First-principles data

Q: What does LDA on r²SCAN+rVV10 geometries give for a freestanding ZrO$_2$ membrane with (112) faces and 8 cation layers, derived from the tetragonal P42/nmc polymorph (Miller indices referred to a 3.6 × 3.6 × 5.2 Å cell, under -3% biaxial strain, clean surfaces) (remark: not checked against measurements; it may have no barrier to the lower form; only metastable)?
A: The surface formation energy (mean of both faces, relative to the equally strained crystal) is 1.77 J/m^2, the formation energy from unstrained monoclinic (P21/c) bulk is 559.2 meV per cation and the absolute value of the vacuum-level discontinuity across the film is 0.00 eV.

Task: estimate the LDA on r²SCAN+rVV10 geometries result for a free-standing (011) film of 8 cation layers cut from polar orthorhombic (Pca21) Hf0.5Zr0.5O2 (polar axis c, Hf and Zr in alternate planes, 1×2 cell, with 1 × (O²⁻ added on the positive face and O²⁻ taken off on the negative face) per 75 Å² cell) (remark: not checked against measurements).
Answer: surface formation energy (mean of both faces) 1.78 J/m^2, excess energy over the monoclinic bulk crystal (space group P21/c) 562.6 meV per cation, bulk energy difference ΔE, parent phase minus monoclinic (P21/c) phase 43.3 meV per cation and vacuum level difference between the polar faces (positive minus negative) -0.17 eV

Task: estimate the PBEsol on r²SCAN+rVV10 geometries result for a slab model of the monoclinic HfO$_2$ (011) surface (P21/c, free-standing, 8 cation layers) (adsorbate-free (2 × 1) surface unit cell) (remark: not checked against measurements).
Answer: surface formation energy (mean of both faces) 1.63 J/m^2, excess energy over the monoclinic bulk crystal (space group P21/c) 475.2 meV per cation and absolute value of the vacuum-level discontinuity across the film 0.00 eV

Q: What does LDA on r²SCAN+rVV10 geometries give for the 6-cation-layer unsupported (001) slab of anatase TiO$_2$ (space group I41/amd) (lateral cell dimensions optimized, as-cut areas used, no adsorbates) (remark: not checked against measurements)?
A: The surface formation energy (mean of both faces) is 1.01 J/m^2 and the absolute value of the vacuum-level discontinuity across the film is 0.00 eV.

Task: estimate the r²SCAN+rVV10//rev-vdW-DF2 result for the (213) face of Al$_3$Nb [No. 139] (outer planes as cut: Al/Nb/Al/Al at depths of 0.0/0.4/0.7/1.1 Å, axes: 3.8 × 3.8 × 8.6 Å) (remark: not checked against measurements).
Answer: surface formation energy (at mid-range chemical potentials) 2.41 J/m^2